Calculated properties

[HSE06+D3] C5H13Cl3N2Zn (space group P21, no. 4): calculated smallest direct gap = 6.698 eV
[TPSSh] C6H7ClO3 (space group P1, no. 1): calculated smallest direct gap = 6.353 eV
[optB88-vdW] KHBr2 (space group I4/mcm), +1.5% shear strain between [001] and [100]: calculated smallest direct gap = 4.912 eV
[GW (G₀W₀@r2SCAN)] Ca2ScBiO6 (space group Fm-3m, no. 225): calculated smallest direct gap = 4.565 eV